- a single Cu adatom on Co(0001) with Ni in a quarter of its top layer: RPBE (remark: the added element's arrangement is assumed) adatom–Co bond length (shortest) at the most stable site 2.44 angstrom, height h at the preferred adsorption site, above the top atom of the clean surface 1.90 angstrom, QTAIM (Bader) charge at the minimum-energy site 0.00 e, magnitude of the Hirshfeld atomic spin population N↑ − N↓ of the adatom at the minimum-energy site 0.09 μB